Computed values

compound & space group & case & functional & remark & result \\
\hline
wurtzite Al$_{0.75}$Y$_{0.25}$N(0001) film sandwiched between Zr-terminated ZrN(111) electrodes under short-circuit conditions & - & 8 cation planes in the film, cation-ordered with zigzag chains of the minority species, lattice mismatch taken up by straining the rock-salt ZrN, sharp-interface monodomain model & PBEsol with a finer k-mesh on r2SCAN+rVV10 geometries & the same calculation in r2SCAN+rVV10 missed its lab check; carriers spilled into the film in r2SCAN+rVV10, so barriers and fields reflect a pinned band edge, not the interface; includes any change in the interface's bonding & change in the electron barrier on polarization switching (pointing away from the electrode minus toward it) -1.56 eV \\
amorphous gallium zinc oxide with an atomic Ga:Zn ratio of 1:1 & - & O atom (bonded to 1 Ga and 3 Zn; 3.40 Å from the defect) at an O vacancy (charge 0; the missing O was bonded to 4 Zn; nearest metals Zn at 1.8 Å, Zn at 1.8 Å, Zn at 1.9 Å, Zn at 3.0 Å and Ga at 3.3 Å) & r2SCAN & such values missed their lab check; a learned potential made the glass; the sign means little, as η is near 1 & quadrupole coupling C_Q of ¹⁷O 2.32 MHz; field-gradient asymmetry η 1 \\
rhodium silicide & Pnma & Ni substituting for Rh, chemical potentials bounded by the elemental phases or spontaneous vacancy formation, competing compounds not considered & r2SCAN & not checked against measurements & solution energy (Rh-rich, Ni from bulk Ni) 0.81 eV; solution energy (Si-rich, Ni from bulk Ni) -0.89 eV \\
a-Al$_{2}$O$_{3}$ (7.2 OH/nm²) & - & Si atom (in a molecule with no bond to the surface; bonded to 3 H and N) of intact adsorbed SiH3(NiPr2), surface coverage 0.90 nm⁻² & HSE06 ΔSCF on r2SCAN+rVV10 geometries & its lab check passed, but had no case like this; one small patch, and a learned potential made the glass; the surface is metastable, as it has a lower form & core-level Si 2p3/2 binding energy (from the vacuum level of the adsorbate-free surface, calibrated to one measured line) 106.20 eV \\
gas-phase insertion SiH(N(CH3)2)3 + GeH2 → CH3N(CH3)Si(GeH3)(N(CH3)2)N(CH3)CH3 & - & - & ωB97M-V//ωB97X-D3(BJ) & - & reaction enthalpy at 298 K -163.1 kJ/mol; Gibbs energy of reaction at 100 °C and 1 bar -107.5 kJ/mol; Gibbs energy of reaction at 200 °C and 1 bar -92.2 kJ/mol; Gibbs energy of reaction at 300 °C and 1 bar -77.0 kJ/mol; Gibbs energy of reaction at 400 °C and 1 bar -61.9 kJ/mol \\
single platinum adatom on platinum (111) with a quarter-monolayer chlorine coverage & - & - & RPBE & not checked against measurements; the search for paths was incomplete; the adatom is metastable, as it's lower once it enters or rearranges the surface; it may sink or react before it hops; a saddle lies slightly off the traced path; the clean slab's structure differs between functionals; the added element's arrangement is assumed & hopping diffusion barrier in the easiest direction 0.674 eV \\
hexagonal lanthanum oxide & - & Pt substituting for La & HSE06 & a charge may not be stable; a further charge may be stable & highest stable charge 4 e \\
HZO & Pc & F-Al pair (F$_\text{O}$–Al$_\text{Zr}$), ordered alloy, lowest-energy configuration for each charge state & r2SCAN & not checked against measurements & relaxation volume (charge 0) -2.2 Å³; slope of the formation energy with tensile biaxial strain in the (001) plane (charge 0) 39 meV/%; slope of the formation energy with tensile strain under uniaxial stress along [100] (charge 0) -26 meV/% \\